MoP (#62) by PBEsol => crystallographic density D_x 7.444 g cm⁻³, nearest-neighbor distance averaged over all atoms 2.448 Å, unit-cell parameter a 5.658 Å, b lattice parameter 3.199 Å, c lattice constant 6.257 Å, average of the 6 shortest interatomic distances from the Mo site 2.485 Å [experiment: MoP (hexagonal, P-6m2): density 7.34 g/cm³ (298 K)]